Computed values

According to r2SCAN on r2SCAN+rVV10 geometries, γ-InSe (R3m) with N on 6.25% of the Se sites (1.1×10²¹ cm⁻³) (bulk layered crystal, periodic array of neutral dopants, site beside 3 In (in its layer's upper half, along z), at the undoped r2SCAN+rVV10 lattice, site symmetry 3m, no spin-orbit coupling) (remark: not checked against measurements; another form is close in energy, and other methods may prefer it; its carriers are neither clearly free nor bound; the valence band edge is ill-defined) has a calculated average minority-spin N p-level energy in the gap above the valence-band edge of 0.25 eV, a calculated minority-spin N p gap-level bottom above the VBM of -0.05 eV, a calculated upper band edge of the in-gap N p level (minority spin) above the VB edge of 0.35 eV, an electron filling of the spin-minority N p-derived gap level of 1.0 % and a N weight of the minority-spin N p gap level of 42 %.
At the TASK on r2SCAN geometries level, P63mc 4H-SiC with 0.781% substitution of Si by N (3.8×10²⁰ cm⁻³) (periodically repeated neutral dopants, k site coordinated by 4 C, r2SCAN lattice constants of the pristine host, site symmetry m, no SOC) (remark: not checked against measurements; another form is close in energy, and other methods may prefer it) shows a calculated average minority-spin N p-level energy in the gap above the valence-band edge of 2.21 eV, a calculated minority-spin N p gap-level bottom above the VBM of 2.02 eV, a calculated upper band edge of the in-gap N p level (minority spin) above the VB edge of 2.31 eV, an electron filling of the spin-minority N p-derived gap level of 0.0 % and a N weight of the minority-spin N p gap level of 28 %.
At the LAK on r2SCAN+rVV10 geometries level, γ-InSe (R3m) with 3.12 at.% of the Se sublattice occupied by N (5.3×10^20 cm^-3) (layered bulk, periodic neutral impurities, site with 3 In neighbors in the layer's upper half (z), cell held at the host r2SCAN+rVV10 lattice, point group 3m at the dopant, SOC neglected) (remark: not checked against measurements; another form is close in energy, and other methods may prefer it; its carriers are neither clearly free nor bound; the valence band edge is ill-defined) shows a calculated average minority-spin N p-level energy in the gap above the valence-band edge of 0.15 eV, a calculated minority-spin N p gap-level bottom above the VBM of 0.06 eV, a calculated upper band edge of the in-gap N p level (minority spin) above the VB edge of 0.27 eV, an electron filling of the spin-minority N p-derived gap level of 2.0 % and a N weight of the minority-spin N p gap level of 38 %.